Task: estimate the ωB97M-V//r²SCAN+rVV10 result for the reaction Al* + 3 F* + 3 HBr(g) → Al vacancy + AlBr3(g) + 3 HF(g) at a top Al atom (originally bonded to 2 O and 2 F) on amorphous Al$_2$O$_3$ with 7.2 F/nm² (periodic surface cell, 1.11 nm² in area) (remark: r2SCAN+rVV10 missed its lab check on which materials etch; one patch of a glass that a learned potential made; the surface is metastable, as it has a lower form).
Answer: total reaction energy per atom removed 3.81 eV

Q: What does HSE06-D3//r²SCAN+rVV10 give for atomic H adsorbed on bare Ge(111), with adatoms and rest atoms (2×2) (coverage of 0.60 × 10¹⁴ cm⁻²) (remark: the same calculation in r2SCAN+rVV10 missed its lab check; the gap nearly closes, so it's sensitive to the cell and method)?
A: The electronic adsorption energy ΔE$_{ads}$, exothermic negative is -2.66 eV and the adsorption energy relative to ½ H$_2$ is -0.40 eV.

Task: estimate the r²SCAN+rVV10 result for a C atom (bonded to 2 H, C and N; one of 2 alike) of intact adsorbed trimethyl(pyrrolidino)silane on surface of dried amorphous SiO$_2$, with exposed Si atoms under strain and 1.4 free OH per square nanometre (coverage 0.69 × 10¹⁴ cm⁻²) (remark: one small patch, and a learned potential made the glass; the surface is metastable, as it has a lower form).
Answer: shortest C–H bond length 1.08 angstrom, maximum C–H bond length 1.09 angstrom, d_C-C 1.51 angstrom, d_C-N 1.52 angstrom and z − z(top heavy atom of the adsorbate-free surface) 0.6 angstrom

Task: estimate the RPBE//rev-vdW-DF2 result for SiN adsorbed on Ru(10-15) (remark: the same calculation in rev-vdW-DF2 missed its lab check).
Answer: ΔE$_{form}$ with NH$_3$, SiH$_4$ and H$_2$ gases as the energy reference -1.22 eV